crystal	space group	method	ΔHf [eV/atom]	observed
Ta2Ru intermetallic	P42/mnm	PBEsol	-0.27	-
AgGaSe2	R-3m	PBE	-0.28	AgGaSe2 (I-42d): formation enthalpy -239.4 kJ/mol (298 K, EMF)
lithium manganese zinc arsenide Li2Mn3Zn2As4	I-42m	r2SCAN+rVV10	-0.49	-
lithium vanadium oxide Li3VO4	Pmn21	r2SCAN+rVV10	-2.58	-